{"compound": "homoatomic Ni adatoms on the nickel (111) surface", "system": "in-plane cell area 0.85 nm²", "method": "RPBE//rev-vdW-DF2", "remark": "not checked against measurements; lies above a mixture of thinner and denser layers in rev-vdW-DF2", "mean formation energy per adsorbate (4.7 per nm², against Ni(s)) [eV]": 0.66, "mean formation energy per adsorbate (7.1 per nm², against Ni(s)) [eV]": 0.53, "mean formation energy per adsorbate (9.4 per nm², against Ni(s)) [eV]": 0.38, "mean formation energy per adsorbate (11.8 per nm², against Ni(s)) [eV]": 0.32, "mean formation energy per adsorbate (14.2 per nm², against Ni(s)) [eV]": 0.21, "mean formation energy per adsorbate (16.5 per nm², against Ni(s)) [eV]": 0.13}
{"compound": "an adlayer of atomic N on Si-terminated C54-TiSi2(111)", "system": "1.36 nm² cell", "method": "optB88-vdW//rev-vdW-DF2", "remark": "not checked against measurements; the surface itself rearranges; lies above a mixture of thinner and denser layers in rev-vdW-DF2", "mean formation energy per adsorbate (6.6 per nm², against N2(g)) [eV]": -1.31, "mean formation energy per adsorbate (8.8 per nm², against N2(g)) [eV]": -1.27, "mean formation energy per adsorbate (13.2 per nm², against N2(g)) [eV]": -1.27, "mean formation energy per adsorbate (15.4 per nm², against N2(g)) [eV]": -1.25}
{"compound": "I adlayer on the Rh(111) surface", "system": "in-plane cell area 1.01 nm²", "method": "rev-vdW-DF2", "mean formation energy per adsorbate (7.0 per nm², against I2(g)) [eV]": -1.85, "mean formation energy per adsorbate (7.9 per nm², against I2(g)) [eV]": -1.63, "mean formation energy per adsorbate (8.9 per nm², against I2(g)) [eV]": -1.37}
{"compound": "adlayer of IrCp on Ir(111)", "system": "in-plane cell area 1.61 nm²", "method": "r²SCAN+rVV10//rev-vdW-DF2", "remark": "not checked against measurements", "mean formation energy per adsorbate (4.3 per nm², against Ir(s), CH4(g) and H2(g)) [eV]": 5.83}
{"compound": "CH3C adsorbed on W(110)", "system": "in-plane cell area 1.14 nm²", "method": "RPBE//rev-vdW-DF2", "remark": "the surface itself rearranges; at best metastable in rev-vdW-DF2; a forced packing, past saturation", "mean formation energy per adsorbate (12.3 per nm², against CH4(g) and H2(g)) [eV]": 2.99}
{"compound": "atomic chlorine adsorbed as a layer on Al/Co-terminated CoAl(110)", "system": "in-plane cell area 0.91 nm²", "method": "optB88-vdW//rev-vdW-DF2", "remark": "not checked against measurements; at best metastable in rev-vdW-DF2", "mean formation energy per adsorbate (13.2 per nm², against Cl2(g)) [eV]": -1.41}
{"compound": "an adlayer of OH on Ni/Si-terminated NiSi(010) (axes b < a < c)", "system": "1.16 nm² cell", "method": "optB88-vdW//rev-vdW-DF2", "remark": "not checked against measurements; at best metastable in rev-vdW-DF2; lies above a mixture of thinner and denser layers in rev-vdW-DF2", "mean formation energy per adsorbate (7.8 per nm², against H2O(g) and H2(g)) [eV]": -1.28}
{"compound": "Mo adatom overlayer on Si-terminated MoSi2(112) (tetragonal phase)", "system": "in-plane cell area 1.24 nm²", "method": "optB88-vdW//rev-vdW-DF2", "remark": "not checked against measurements; the surface itself rearranges; at best metastable in rev-vdW-DF2; lies above a mixture of thinner and denser layers in rev-vdW-DF2", "mean formation energy per adsorbate (9.7 per nm², against Mo(s)) [eV]": 0.62}
{"compound": "B adlayer on the Pt(111) surface", "system": "in-plane cell area 1.29 nm²", "method": "optB88-vdW//rev-vdW-DF2", "remark": "the surface itself rearranges; lies above a mixture of thinner and denser layers in rev-vdW-DF2; may be far too high, as forms that rebuild the surface were set aside", "mean formation energy per adsorbate (11.7 per nm², against BH3(g) and H2(g)) [eV]": -1.27, "mean formation energy per adsorbate (16.3 per nm², against BH3(g) and H2(g)) [eV]": -1.11}
{"compound": "adlayer of MoCp on Mo(321)", "system": "in-plane cell area 1.67 nm²", "method": "rev-vdW-DF2", "remark": "not checked against measurements", "mean formation energy per adsorbate (0.6 per nm², against Mo(s), CH4(g) and H2(g)) [eV]": 3.78, "mean formation energy per adsorbate (1.2 per nm², against Mo(s), CH4(g) and H2(g)) [eV]": 3.60, "mean formation energy per adsorbate (1.8 per nm², against Mo(s), CH4(g) and H2(g)) [eV]": 3.66, "mean formation energy per adsorbate (2.4 per nm², against Mo(s), CH4(g) and H2(g)) [eV]": 3.63, "mean formation energy per adsorbate (3.6 per nm², against Mo(s), CH4(g) and H2(g)) [eV]": 4.12, "mean formation energy per adsorbate (4.2 per nm², against Mo(s), CH4(g) and H2(g)) [eV]": 4.34}
{"compound": "an adlayer of N(CH3)2 on Si-terminated ZrSi2(021) (axes c < a < b)", "system": "0.92 nm² cell", "method": "RPBE//rev-vdW-DF2", "remark": "not checked against measurements; the surface itself rearranges; a forced packing, past saturation; may be far too high, as forms that rebuild the surface were set aside", "mean formation energy per adsorbate (7.6 per nm², against CH4(g), NH3(g) and H2(g)) [eV]": 3.98}
{"compound": "fluorine adatom layer on the silicon-terminated TaSi2(10-12) surface", "system": "in-plane cell area 1.53 nm²", "method": "r²SCAN+rVV10//rev-vdW-DF2", "remark": "not checked against measurements; the surface itself rearranges", "mean formation energy per adsorbate (9.8 per nm², against F2(g)) [eV]": -4.15, "mean formation energy per adsorbate (11.8 per nm², against F2(g)) [eV]": -4.11}
{"compound": "atomic oxygen adsorbed as a layer on Al/Ni-terminated NiAl(110)", "system": "in-plane cell area 0.94 nm²", "method": "r²SCAN+rVV10//rev-vdW-DF2", "remark": "not checked against measurements; lies above a mixture of thinner and denser layers in rev-vdW-DF2", "mean formation energy per adsorbate (6.4 per nm², against O2(g)) [eV]": -3.64}
{"compound": "CHC-covered Si-terminated NbSi2(10-12)", "system": "in-plane cell area 1.53 nm²", "method": "r²SCAN+rVV10//rev-vdW-DF2", "remark": "not checked against measurements; the surface itself rearranges", "mean formation energy per adsorbate (6.5 per nm², against CH4(g) and H2(g)) [eV]": 3.17, "mean formation energy per adsorbate (7.8 per nm², against CH4(g) and H2(g)) [eV]": 3.31, "mean formation energy per adsorbate (9.1 per nm², against CH4(g) and H2(g)) [eV]": 3.40}
{"compound": "P adlayer on the Ru(0001) surface", "system": "in-plane cell area 1.02 nm²", "method": "r²SCAN+rVV10//rev-vdW-DF2", "mean formation energy per adsorbate (13.8 per nm², against PH3(g) and H2(g)) [eV]": -1.49, "mean formation energy per adsorbate (15.7 per nm², against PH3(g) and H2(g)) [eV]": -1.25}
{"compound": "C5H5 adsorbate layer on Al3Sc(111) terminated by both Al and Sc", "system": "in-plane cell area 1.16 nm²", "method": "r²SCAN+rVV10//rev-vdW-DF2", "remark": "not checked against measurements", "mean formation energy per adsorbate (0.9 per nm², against CH4(g) and H2(g)) [eV]": 5.09, "mean formation energy per adsorbate (1.7 per nm², against CH4(g) and H2(g)) [eV]": 5.18, "mean formation energy per adsorbate (2.6 per nm², against CH4(g) and H2(g)) [eV]": 5.28}